Computed values

[RPBE//rev-vdW-DF2] adsorbed CCCHCHCHCO on Ir(100) (remark: the same calculation in rev-vdW-DF2 missed its lab check): formation energy referenced to gas-phase CH4, H2O and H2 = 8.05 eV
[r2SCAN] oxygen vacancy (V_O) in the vicinity of the GeO2/Ge(110) interface, a-GeO2, 0.3 Å from interface 1, 2-Ge-bonded site, E_F at Ge VBM, chemical potential from the O2 molecule (remark: one site in one model; not checked against measurements): E^f (q = 0) = 2.49 eV
[rev-vdW-DF2] Ni(Me-amd) adsorbed on Al-terminated Ni2Al3(10-11), Me-amd: N,N'-dimethylacetamidinate (remark: this method missed its lab check): energy of formation from Ni(s), CH4(g), NH3(g) and H2(g) = 2.02 eV
[r2SCAN] Ga_Si defect near the interface of SiO2 with the polar faces of Al0.25Ga0.75N, 5.8 Å into the amorphous SiO2 from interface 2, the N face, (000-1), of Al0.25Ga0.75N against SiO2, at a site bonded to 4 O, Fermi level at the VBM of Al0.25Ga0.75N, against α-Ga and Si (remark: one site in one model; includes a wider rearrangement of the stack; not converged with the cell's size; not checked against measurements): E^f (q = +2) = 5.45 eV